Simulation summary

r²SCAN+rVV10 gives monoclinic C₂₀H₁₀O₂ in C2/c, monoclinic an energy of formation of -0.06 eV per atom.